Simulation summary

Formula & Space group & Theory & Result \\
\hline
orthorhombic YNi$_2$Tl & Pmma, no. 51 & DFT-r2SCAN & mean Bader atomic volume of yttrium 15.9 Å^3; mean Bader atomic volume of nickel 14.1 Å^3; mean Bader atomic volume of thallium 27.8 Å^3 \\
tetragonal YSc$_2$AuC & P4/mmm, no. 123 & DFT-r2SCAN & mean Bader atomic volume of yttrium 15.4 Å^3; mean Bader atomic volume of scandium 11.9 Å^3; mean Bader atomic volume of gold 40.4 Å^3; mean Bader atomic volume of carbon 17.8 Å^3 \\
triclinic C$_8$H$_{12}$F$_6$N$_3$P & P-1, no. 2 & r²SCAN+rVV10 & mean Bader atomic volume of carbon 9.1 Å^3; mean Bader atomic volume of hydrogen 5.8 Å^3; mean Bader atomic volume of phosphorus 2.1 Å^3; mean Bader atomic volume of nitrogen 14.9 Å^3; mean Bader atomic volume of fluorine 14.3 Å^3 \\
Cr2Rh3Zn & Pmmm & DFT-r2SCAN & mean Bader atomic volume of chromium 10.1 Å^3; mean Bader atomic volume of rhodium 16.6 Å^3; mean Bader atomic volume of zinc 11.1 Å^3 \\
rhombohedral NbSb$_3$(PO$_4$)$_6$ & R3, no. 146 & DFT-r2SCAN & mean Bader atomic volume of niobium 9.0 Å^3; mean Bader atomic volume of antimony 11.0 Å^3; mean Bader atomic volume of phosphorus 2.8 Å^3; mean Bader atomic volume of oxygen 16.2 Å^3 \\
monoclinic AgHg(SO$_4$)$_2$ & C2/m, no. 12 & DFT-r2SCAN & mean Bader atomic volume of silver 15.6 Å^3; mean Bader atomic volume of mercury 18.1 Å^3; mean Bader atomic volume of sulfur 3.7 Å^3; mean Bader atomic volume of oxygen 14.6 Å^3 \\
tetragonal La$_2$FeRh$_3$As$_4$ & P-4m2, no. 115 & DFT-r2SCAN & mean Bader atomic volume of lanthanum 21.0 Å^3; mean Bader atomic volume of iron 13.6 Å^3; mean Bader atomic volume of rhodium 18.6 Å^3; mean Bader atomic volume of arsenic 18.8 Å^3 \\
SrNb2V2O11 & Cm & DFT-r2SCAN & mean Bader atomic volume of strontium 17.3 Å^3; mean Bader atomic volume of niobium 9.0 Å^3; mean Bader atomic volume of vanadium 7.7 Å^3; mean Bader atomic volume of oxygen 16.5 Å^3 \\
tetragonal Y$_3$MgAu$_2$ & P4/mmm, no. 123 & DFT-r2SCAN & mean Bader atomic volume of yttrium 18.0 Å^3; mean Bader atomic volume of magnesium 27.8 Å^3; mean Bader atomic volume of gold 33.1 Å^3 \\
monoclinic C$_{10}$H$_{16}$CuIN$_4$Se$_2$ & C2/c, no. 15 & r²SCAN+rVV10 & mean Bader atomic volume of nitrogen 10.8 Å^3; mean Bader atomic volume of hydrogen 6.5 Å^3; mean Bader atomic volume of copper 18.8 Å^3; mean Bader atomic volume of carbon 9.5 Å^3; mean Bader atomic volume of selenium 33.3 Å^3; mean Bader atomic volume of iodine 53.7 Å^3 \\
PbHBrF2 & P21/m & DFT-r2SCAN & mean Bader atomic volume of lead 21.9 Å^3; mean Bader atomic volume of hydrogen 0.9 Å^3; mean Bader atomic volume of bromine 31.2 Å^3; mean Bader atomic volume of fluorine 14.9 Å^3 \\
C15H11FN2O3S & P-1 & r²SCAN+rVV10 & mean Bader atomic volume of carbon 10.1 Å^3; mean Bader atomic volume of hydrogen 5.8 Å^3; mean Bader atomic volume of oxygen 16.9 Å^3; mean Bader atomic volume of nitrogen 16.0 Å^3; mean Bader atomic volume of sulfur 5.5 Å^3; mean Bader atomic volume of fluorine 15.4 Å^3 \\